Computed values

We ran r2SCAN on RuIr [#187] and found that its average volume per atom is 14 Å^3/atom.
We ran r2SCAN on LuSi [P21/m] and found that its average volume per atom is 20 Å^3/atom.